Crystal, Case, Functional, Remark, Result
"thermal ALD of iridium on Ir(111) with IrF6 as the precursor, followed by NH3 and then H2", "doses: 10 Pa for 2 s then 100 Pa for 10 s then 100 Pa for 10 s, with 5 s purges", a mean-field microkinetic model on RPBE//rev-vdW-DF2 (worse than guessing on published processes), "this model missed its lab check; etching; that may be false, as this functional puts deposition too far uphill; etching may be this functional's error", net per-cycle Ir growth at 400 °C -4.3 atoms/nm²
"thermal ALD of IrSi on Si-terminated IrSi(011) (axes b < a < c) from IrH(PF3)4, then SiH4, then H2", "doses: 10 Pa for 2 s then 100 Pa for 10 s then 100 Pa for 10 s, with 5 s purges", a mean-field microkinetic model on RPBE//rev-vdW-DF2 (worse than guessing on published processes), "this model missed its lab check; growth from the precursor alone may be false; some by-products' volatility is assumed; saturation is unsure, as dense layers rebuild the surface; no growth of IrSi; that may be false, as this functional puts deposition too far uphill", net per-cycle Ir growth at 200 °C 0.00 atoms/nm²; net per-cycle Si growth at 200 °C 0.00 atoms/nm²; net per-cycle Ir growth at 300 °C 0.00 atoms/nm²; net per-cycle Si growth at 300 °C 0.00 atoms/nm²; net per-cycle Ir growth at 400 °C 0.00 atoms/nm²; net per-cycle Si growth at 400 °C 0.00 atoms/nm²